{"formula": "Ca5MgTe6", "sg": "C2/m", "case": "point defect Mn_Mg, at the allowed chemical potentials that minimize its formation energy", "xc": "r2SCAN+rVV10 with HSE06 band edges", "energy of defect formation with the Fermi level at the gap centre [eV]": 0.20}
{"formula": "Nb2MoO8", "sg": "P1", "case": "Fe on Nb's site, site 1a at 0.37 0.13 0.26, in the growth that favours it most", "xc": "r2SCAN with HSE06 band edges", "energy of defect formation with the Fermi level at the gap centre [eV]": 2.41}
{"formula": "BaGa2Ge2O8", "sg": "P21/c", "case": "Al on Ge's site, site 4e at 0.06 0.08 0.74, in the growth that favours it most", "xc": "r2SCAN with HSE06 band edges", "remark": "further charges may be stable", "energy of defect formation with the Fermi level at the gap centre [eV]": 1.20}
{"formula": "AcO6TmW", "sg": "P312", "case": "point defect Tm_W, at the allowed chemical potentials that minimize its formation energy", "xc": "r2SCAN with HSE06 band edges", "energy of defect formation with the Fermi level at the gap centre [eV]": 2.67}
{"formula": "dreyerite (bismuth vanadium tetraoxide)", "case": "antisite vanadium on the Bi sublattice, at the allowed chemical potentials that minimize its formation energy", "xc": "r2SCAN with HSE06 band edges", "energy of defect formation with the Fermi level at the gap centre [eV]": 1.63}
{"formula": "calcium metagermanate", "sg": "P-1", "case": "point defect Cl_O, most favourable growth environment for this defect, position 2i, (x, y, z) = (0.09, 0.1, 0.1)", "xc": "r2SCAN with HSE06 band edges", "energy of defect formation with the Fermi level at the gap centre [eV]": 1.17}
{"formula": "Ga2SbP", "sg": "I-42d", "case": "interstitial Sb, in the growth that favours it most", "xc": "r2SCAN with HSE06 band edges", "remark": "further charges may be stable", "energy of defect formation with the Fermi level at the gap centre [eV]": 3.53}
{"formula": "Ba4N4Ti", "sg": "P-1", "case": "point defect Pm_Ba, 2i site at (0.21, 0.01, 0.06), in equilibrium with the host's decomposition products", "xc": "r2SCAN with HSE06 band edges", "remark": "further charges may be stable", "energy of defect formation with the Fermi level at the gap centre [eV]": 0.25}